Calculated properties

DFT (r2SCAN) run on scheelite-type KReO4, 300 K finished: median free path (heat carriers) = 9.1 nm
DFT (r2SCAN) run on La3FeIn3Ge2 (P-62m) finished: states at the Fermi level per eV per atom of its element (La 5d) = 0.55, states at the Fermi level per eV per atom of its element (La 4f) = 0.049, states at the Fermi level per eV per atom of its element (Fe 3d) = 0.73, states at the Fermi level per eV per atom of its element (In 5s) = 0.022, states at the Fermi level per eV per atom of its element (In 5p) = 0.15, states at the Fermi level per eV per atom of its element (Ge 4s) = 0.013